Computed values

Ba3Cu3Si2 [R-3m] by BEEF-vdW -> electronic density of states near the Fermi level (within about 0.4 eV) 0.399 states/eV per atom
ordered Hf$_2$In$_{0.5}$Ga$_{0.5}$N [P$\bar{6}$m2] by GGA-PBEsol -> electronic density of states near the Fermi level (within about 0.2 eV) 0.307 states/eV per atom, Hill-averaged shear modulus G$_H$ 102.1 GPa, Young's modulus E in the Hill approximation 253.7 GPa, C$_{11}$ 299.2 GPa, C$_{12}$ 86.77 GPa, C$_{13}$ 110.4 GPa